Within DFT (r2SCAN), nitrogen replacing oxygen (N_O) in a sheet of MoTlOCl4 (1 in 4) is found to have an ionization potential of 6.6 eV.
Y3IrAl3SnGe (space group P3) was studied in BEEF-vdW, where its density of states within about 0.4 eV of the Fermi level equals 0.304 states/eV per atom.
PdNb2S4Se2 (space group C2/m) was studied in r2SCAN+D3(BJ)-ATM, where its formation energy equals -1.0 eV per atom.
Neutral zinc on the aluminum site (Zn_Al) in Zn2InAl3O8 (space group R-3m) (28-atom cell) was studied in DFT-PBEsol, where its net spin moment of the cell equals 0.999 μB and its largest spin moment on one atom equals 0.143 μB.
Within SOGGA, a (11-20) film of ZrAuGa (about 9 Å thick) is found to have a density of states within about 0.2 eV of the Fermi level of 0.917 states/eV per atom.
Neutral platinum on the yttrium site (Pt_Y) in Y2RhPt5 (space group Pbam) (32-atom cell) was studied in BLYP, where its density of states within about 0.4 eV of the Fermi level equals 0.841 states/eV per atom.
V4MoCr3 (space group Pmmm) was studied in DFT (r2SCAN), where its lattice constant a equals 2.948 Å, its lattice constant b equals 4.177 Å and its lattice constant c equals 8.263 Å.
A neutral vacancy on the zinc sublattice (V_Zn) (next to 14 Zn) in HfAgZn14 (space group Amm2) (32-atom cell) was studied in DFT (LDA), where its density of states within about 0.4 eV of the Fermi level equals 0.304 states/eV per atom.
a ThNiSi(100) slab (space group I4_1md) (8.1 Å film) was studied in DFT (r2SCAN), where its surface energy equals 1.8 J/m².
Within hybrid DFT (HSE06), a neutral vacancy on the scandium sublattice (V_Sc) (next to 12 Cu, 3 Pd and 1 Sc) in Sc3PdCu8 (space group P3m1) (36-atom cell, from the pure elements) (remark: doubtful: it includes the strain energy of another functional's geometry) is found to have a formation energy of 3.1 eV.
Within N12, a LiC2HO2(010) slab (space group P-1) (4.7 Å film) is found to have a theoretical smallest direct gap of 3.394 eV.
Within DFT (r2SCAN), bromine replacing sulfur (Br_S) in CuBS2 (space group I-42d) (1 in 16) is found to have a net spin moment of the cell of 1 μB and a largest spin moment on one atom of 0.194 μB.